{"compound": "TiN(111) slab with F adatoms filling all the positions that would continue the N sublattice", "system": "reaction F* + Hf(NEtMe)4 → NEtMe* + HfF(NEtMe)3 (Hf(NEtMe)4 = tetrakis(ethylmethylamido)hafnium), A = 0.93 nm², P = 10 Pa", "method": "transition-state theory on r2SCAN+rVV10", "remark": "not checked against measurements", "Ea for desorption of the gaseous product (Arrhenius, 250 °C) [eV]": 0.69, "lg(A/s⁻¹), desorption of the gaseous product, T = 250 °C": 18.2, "common logarithm of k_des in s⁻¹ for the volatile product at 250 °C": 11.6}
{"compound": "W(110) (clean surface)", "system": "reaction Hf(OiPr)4 → Hf(OiPr)3* + OiPr* (Hf(OiPr)4 = tetraisopropoxohafnium) at a full inhibitor layer of butanethiol (bound by BuSH → C4H9S* + ½ H2; 6.1 per nm²), less one molecule per cell,, A = 1.48 nm², P = 10 Pa", "method": "transition-state theory on r2SCAN+rVV10", "remark": "not checked against measurements; from a constrained structure, not a true saddle; the final products' energy is unknown; the reference layer relaxed to a lower form; with estimated vibrations", "base-10 logarithm of the per-site net rate in s⁻¹ at 150 °C, assuming no competing reactions": -66.5, "base-10 logarithm of the per-site net rate in s⁻¹ at 250 °C, assuming no competing reactions": -54.9, "base-10 logarithm of the per-site net rate in s⁻¹ at 350 °C, assuming no competing reactions": -47.0}
{"compound": "amorphous HfO2 surface with an OH density of 6.7 nm⁻²", "system": "reaction OctSH → C8H17S* + H* (by S-H scission; OctSH = 1-octanethiol), 2.39 nm² supercell", "method": "rev-vdW-DF2//r2SCAN+rVV10", "remark": "r2SCAN+rVV10 missed its lab check on barriers; one patch of a glass that a learned potential made", "energy barrier with respect to the adsorbed state [eV]": 0.37, "apparent activation energy relative to the separated reactants [eV]": -0.90}
{"compound": "methylated amorphous SiO2 (a model of SiOCH), with 2.8 Si-CH3 and 1.4 OH per nm²", "system": "reaction OH* + Si(OH)(OtBu)3 → C12H27O4Si* + H2O (Si(OH)(OtBu)3 = tris(tert-butoxy)(hydroxy)silane) at a full inhibitor layer of (dimethylamino)trimethylsilane (bound by SiMe3(NMe2) + H* → SiC3H9* + C2H7N; 0.7 per nm²), 1.45 nm² cell, gas at 10 Pa", "method": "transition-state theory on optB88-vdW//r2SCAN+rVV10", "remark": "not checked against measurements; one patch of a glass that a learned potential made; the slab may have a lower form; with estimated vibrations", "Arrhenius activation energy of the reaction from the adsorbed state at 250 °C [eV]": 1.76, "log10 of the rate constant from the adsorbed state in s⁻¹ at 250 °C": -4.8, "log10 of the rate constant of the reverse reaction in s⁻¹ at 250 °C": 9.6, "log10 γ (γ = reaction probability per collision) at 250 °C": -13.3}
{"compound": "Cu(111) (clean surface)", "system": "reaction [C2H5S]* + Ru(EtCp)2 → EtCp* + [C2H5S]Ru(EtCp) (Ru(EtCp)2 = bis(ethylcyclopentadienyl)ruthenium) at a full inhibitor layer of ethanethiol (bound by EtSH → C2H5S* + ½ H2; 6.1 per nm²), A = 1.48 nm², P = 10 Pa", "method": "transition-state theory on optB88-vdW//r2SCAN+rVV10", "remark": "not checked against measurements; a higher saddle may lie on the way; a surface atom is drawn up, over an unknown barrier; an inhibitor lifts off the surface, over an unknown barrier; from a constrained structure, not a true saddle; with estimated vibrations", "log10 γ (γ = reaction probability per collision) at 250 °C": -34.9}
{"compound": "Ru(0001) (clean surface)", "system": "reaction HfCp(NMe2)3 → C11H22HfN3* + H* (by C-H scission; HfCp(NMe2)3 = (cyclopentadienyl)tris(dimethylamido)hafnium) at a full inhibitor layer of benzenethiol (bound by PhSH → C6H5S* + ½ H2; 1.9 per nm²), A = 1.57 nm², P = 10 Pa", "method": "transition-state theory on rev-vdW-DF2//r2SCAN+rVV10", "remark": "not checked against measurements; assumes that the H is carried off; the inhibitors move aside, over an unknown barrier; with estimated vibrations", "base-10 logarithm of the per-site net rate in s⁻¹ at 150 °C, assuming no competing reactions": -11.5, "base-10 logarithm of the per-site net rate in s⁻¹ at 250 °C, assuming no competing reactions": -10.6, "base-10 logarithm of the per-site net rate in s⁻¹ at 350 °C, assuming no competing reactions": -10.0}
{"compound": "Ru(C6H6)(chd)-exposed amorphous Al2O3 (7.2 OH·nm⁻²) carrying O-Ru(C6H6)(chd·H)* from reaction with O-H*", "system": "reaction Ru(C6H6)(chd·H)* + H2 → Ru(chd·H)(H2)* + C6H6 (with the co-reactant's H-H bond parted), A = 1.11 nm², P = 10 Pa", "method": "transition-state theory on HSE06-D3(BJ)//r2SCAN+rVV10", "remark": "not checked against measurements; a higher saddle may lie on the way; a lower path may exist; one patch of a glass that a learned potential made; the slab has a lower form; with estimated vibrations", "Arrhenius activation energy of the reaction from the adsorbed state at 250 °C [eV]": 1.01, "log10 of the rate constant from the adsorbed state in s⁻¹ at 250 °C": 2.4, "log10 γ (γ = reaction probability per collision) at 250 °C": -10.3}